Task: estimate the r2SCAN+D3(BJ)-ATM result for a (0 1 0)-oriented ordered YSc0.5In0.5N2 surface (No. 12) (film thickness 8.4 Å).
Answer: calculated lowest direct band-gap energy E_dir 0.655 eV

Q: What does SevenNet-0 (machine-learned potential) give for a (1 1 0)-oriented nickel disilicide surface (No. 225) (film thickness 5.8 Å)?
A: The surface energy γ is 0.87 J/m².

Q: What does HSE06@PBE give for a two-dimensional (2D) nanosheet of CdI2-type magnesium iodide (3 monolayers)?
A: The ionization energy is 6.97 eV.

Task: estimate the LDA result for the neutral Cu_Al defect (site 5 of 5) in Al7Cu (No. 10) (Cu-rich limit, 32-atom supercell) (remark: doubtful: it includes the strain energy of another functional's geometry).
Answer: defect formation enthalpy ΔHf -0.20 eV

Task: estimate the PBE+D3(BJ) result for a two-dimensional (2D) nanosheet of ordered As2Te1.5Se1.5 (remark: doubtful: it includes the strain energy of another functional's geometry).
Answer: alloy formation energy referenced to the corresponding As2Se3 and As2Te3 sheets 5.341 meV per atom

Task: estimate the MACE-MPA-0 (machine-learned potential) result for the neutral V_Se defect in ordered ZnSe0.5Te0.5 (No. 160) (28-atom host supercell, chemical potentials taken from the elemental phases).
Answer: defect formation enthalpy ΔHf 3.30 eV

Q: What does GGA-PBEsol give for a (0 0 1)-oriented bismuth disulfide surface (No. 12) (film thickness 13.2 Å)?
A: The ionization energy is 4.91 eV.

Task: estimate the MACE-MPA-0 (machine-learned potential) result for a neutral Ge vacancy (site 5 of 5) in SnGe5 (P3m1) (24-atom cell, Ge-rich).
Answer: defect formation enthalpy ΔHf 0.70 eV

Q: What does r2SCAN+rVV10 give for a neutral Te vacancy (site 4 of 4) in ZrMoTe4 (P21/m) (24-atom cell, from the pure elements)?
A: The defect formation enthalpy ΔHf is 2.12 eV.

Q: What does GGA-PBE give for the Au_Fe defect in a sheet of ferrous sulfide (Au doping level: 25%)?
A: The workfunction is 4.60 eV.

Q: What does r²SCAN give for WMo2TiGe8 (No. 6) (remark: doubtful: it includes the strain energy of another functional's geometry)?
A: The energy of mixing ΔE_mix (reference states: TiMo3Ge8 and TiW3Ge8, both in space group Pm) is -0.264 meV per atom.

Task: estimate the r²SCAN result for HfZrTi4N6 (C2/m).
Answer: a-axis length 15.93 Å, b-axis lattice constant 3.080 Å, c-axis length 5.342 Å and conventional-cell β 109.6 °